First-principles data

With DFT-r2SCAN, we obtain for a Ga atom (bonded to 4 O; 3.38 Å from the defect) at interstitial H (charge +1; as a hydroxyl; nearest metals Ga at 2.2 Å, Ga at 2.4 Å, Ga at 2.5 Å, In at 2.9 Å and Ga at 3.3 Å) in In-Ga-O in the amorphous phase (In:Ga at. ratio 1:2) (remark: not checked against measurements; a learned potential made the glass; without the cell's charged background, about 0.2 eV higher per unit of positive charge; with the core hole its sign may differ) an initial-state Ga 1s binding-energy shift (relative to its element's mean in the defect-free film) of 0.01 eV and an initial-state Ga 1s binding-energy shift (relative to the same atom without the defect) of 0.02 eV.
Calculations on a Ga atom (neighbours O at 1.86, 1.86 and 1.87 Å; H at 1.53 Å; nearest metal Ga at 2.94 Å; 1.53 Å from the defect) at an O vacancy holding one H (charge -1; as H on metal; the missing O was bonded to 3 Ga; nearest metals Ga at 1.8 Å, Ga at 1.8 Å, Ga at 2.0 Å, Ga at 3.3 Å and Ga at 3.6 Å) in In-Ga-O in the amorphous phase (In:Ga at. ratio 1:5) with DFT-r2SCAN (remark: not checked against measurements; a learned potential made the glass; metals trap two of the electrons, and in HSE06 such forms are almost never as stable as charge +1; without the cell's charged background, about 0.2 eV higher per unit of positive charge; with the core hole its sign may differ) yield an initial-state Ga 1s binding-energy shift (relative to its element's mean in the defect-free film) of -0.34 eV and an initial-state Ga 1s binding-energy shift (relative to the same atom without the defect) of -0.24 eV.